We ran PBEsol on Cd5SeTe4 in I-4m2 and found that its electron effective mass is 0.05 m₀.
When AsSeCl in P3m1 is calculated with rev-vdW-DF2, the electron effective mass is 0.28 m₀.
When Al5P2As2Sb in Cm is calculated with optB86b-vdW (remark: doubtful), the electron effective mass is 0.33 m₀.
When a sheet of FeOCl-type ZrNCl (3 layers) is calculated with r2SCAN+rVV10, the electron effective mass is 0.36 m₀.